Simulation summary

Task: estimate the PBEsol result for the (10-10) facet of Pt3SrBa2Sb3 (R32, rhombohedral) (9.1 Å film).
Answer: E_surf 0.76 J m⁻²

Task: estimate the PET-OMat-S (machine-learned potential) result for the (11-20) facet of WZ indium monoarsenide (4.3 Å film).
Answer: E_surf 0.35 J m⁻²
Measurements on InAs (F-43m) find a surface energy of 0.43 J/m² (single crystal, (110) face, indentation).

Q: What does PBEsol give for the (110) facet of W3Ta (Fm-3m, cubic) (4.5 Å film)?
A: The E_surf is 3.31 J m⁻².

Task: estimate the PBE result for the (100) facet of Al3CuLa (I4mm, tetragonal) (8.6 Å film).
Answer: E_surf 1.27 J m⁻²

Task: estimate the MACE-MPA-0 (machine-learned potential) result for the (11-20) facet of MoWN2 (P3m1, trigonal) (4.4 Å film).
Answer: E_surf 1.42 J m⁻²

Task: estimate the LDA result for the (100) facet of SnFeMn2 (Ama2, orthorhombic) (6.3 Å film) (remark: doubtful: it includes the strain energy of another functional's geometry).
Answer: E_surf 2.36 J m⁻²

Q: What does revPBE give for the (010) facet of beta-disilver telluride (6.6 Å film) (remark: doubtful: it includes the strain energy of another functional's geometry)?
A: The E_surf is 0.18 J m⁻².

Q: What does optB88-vdW give for the (100) facet of NbTaAsP (Imm2, orthorhombic) (10.1 Å film) (remark: doubtful: it includes the strain energy of another functional's geometry)?
A: The E_surf is 2.48 J m⁻².

Task: estimate the r²SCAN+D3(BJ) result for the (100) facet of Zn5S2Se2Te (Imm2, orthorhombic) (8.0 Å film) (remark: doubtful: it includes the strain energy of another functional's geometry).
Answer: E_surf 0.54 J m⁻²

Q: What does AM05 give for the (010) surface of Ga3As2Sb (Imm2) (18.8 Å film) (remark: doubtful: it includes the strain energy of another functional's geometry)?
A: The E_surf is 0.62 J m⁻².

Q: What does BLYP give for the (0001) facet of A-type yttrium sesquioxide (P-3m1, trigonal) (5.8 Å film)?
A: The E_surf is 0.64 J m⁻².
As measured, Y2O3 (cubic, Ia-3) has a mean surface energy of 1.66 J/m² (surface enthalpy).

Q: What does RPBE give for the (110) facet of CuFe (P4/mmm, tetragonal) (5.2 Å film) (remark: doubtful: it includes the strain energy of another functional's geometry)?
A: The E_surf is 1.57 J m⁻².

Q: What does PBE+D3 give for the (001) facet of alpha-magnesium dihydride (P42/mnm, tetragonal) (9.0 Å film) (remark: doubtful: it includes the strain energy of another functional's geometry)?
A: The E_surf is 0.91 J m⁻².

Task: estimate the PBE result for the (11-20) facet of NbTaC2 (P-6m2, hexagonal) (6.0 Å film) (remark: doubtful: it includes the strain energy of another functional's geometry).
Answer: E_surf 2.59 J m⁻²

Task: estimate the PET-OMat-S (machine-learned potential) result for the (110) facet of fcc calcium metal (Fm-3m, cubic) (9.6 Å film).
Answer: E_surf 0.47 J m⁻²

Q: What does PBEsol give for the (10-10) facet of Ag4SrSb2 (R-3m, rhombohedral) (6.8 Å film)?
A: The E_surf is 0.92 J m⁻².

Task: estimate the PBEsol result for the (001) facet of Mo (molybdenum) (Im-3m, cubic) (7.8 Å film).
Answer: E_surf 3.69 J m⁻²
Experiment gives Mo (Im-3m) a mean surface energy of 1.96 J/m² (solid at melting point).

Task: estimate the PBE result for the (11-20) facet of Al2NP (P3m1, trigonal) (7.0 Å film).
Answer: E_surf 0.36 J m⁻²

Task: estimate the PBEsol result for the (11-20) facet of Ag (metallic silver) (R-3m, rhombohedral) (7.1 Å film).
Answer: E_surf 1.17 J m⁻²
Measurements on Ag (Fm-3m) find a mean surface energy of 1.14 J/m².

Q: What does PET-MAD-S 1.6 (machine-learned potential) give for the (110) surface of ScInN2 (P4/mmm) (6.8 Å film)?
A: The E_surf is 1.13 J m⁻².

Task: estimate the SevenNet-0 (machine-learned potential) result for the (110) facet of CrB4 (chromium tetraboride) (Immm, orthorhombic) (9.6 Å film).
Answer: E_surf 2.37 J m⁻²

Task: estimate the revPBE result for the (111) facet of auricupride (Cu3Au) (4.3 Å film) (remark: doubtful: the k-mesh, or the interpolation on it, may be too coarse).
Answer: E_surf 1.24 J m⁻²

Task: estimate the PBEsol+D3(BJ) result for the (0001) facet of β-trisilicon tetranitride (P63/m, hexagonal) (5.8 Å film) (remark: doubtful: it includes the strain energy of another functional's geometry).
Answer: E_surf 3.33 J m⁻²
When Si3N4 (phase not stated) is measured, the mean surface energy is 1.8 J/m² (clean powder).

Q: What does PBE give for the (001) facet of WGeSi (Cmcm, orthorhombic) (9.2 Å film)?
A: The E_surf is 1.90 J m⁻².

Task: estimate the PBE result for the (100) facet of monoclinic cobalt monogermanide (11.6 Å film).
Answer: E_surf 1.65 J m⁻²

Task: estimate the SCAN result for the (110) surface of rock-salt NaBr (Fm-3m) (4.3 Å film) (remark: doubtful: it includes the strain energy of another functional's geometry).
Answer: E_surf 0.28 J m⁻²
Measurements on NaBr (Fm-3m) find a surface energy of 0.178 J/m² ((001) face, extrapolated to 0 K, cleavage or contact angle).

Task: estimate the PBE result for the (11-20) facet of In4CdAs4S (R3m, rhombohedral) (6.5 Å film).
Answer: E_surf 0.45 J m⁻²

Task: estimate the rSCAN result for the (10-10) surface of Cu2InGaO4 (P-3m1) (10.9 Å film) (remark: doubtful: it includes the strain energy of another functional's geometry).
Answer: E_surf 0.72 J m⁻²

Q: What does PBEsol give for the (100) facet of Si3C2Ge (Imm2, orthorhombic) (9.4 Å film)?
A: The E_surf is 1.55 J m⁻².

Q: What does MACE-MPA-0 (machine-learned potential) give for the (111) surface of Ru (Fm-3m) (8.7 Å film)?
A: The E_surf is 2.27 J m⁻².

Q: What does LDA give for the (11-20) facet of Ge5Si2C3 (R3m, rhombohedral) (5.2 Å film) (remark: doubtful: it includes the strain energy of another functional's geometry)?
A: The E_surf is 0.98 J m⁻².

Q: What does r2SCAN give for the (11-20) surface of CuInO2 (P3m1) (3.5 Å film)?
A: The E_surf is 0.60 J m⁻².